Calculated properties

rev-vdW-DF2 run on Sn₄Ag₄Ca₃Ba in C2, #5 (remark: doubtful: it includes the strain energy of another functional's geometry) finished: energy relative to the composition-weighted average of BaAgSn and CaAgSn in their Imm2 forms = 18.59 meV per atom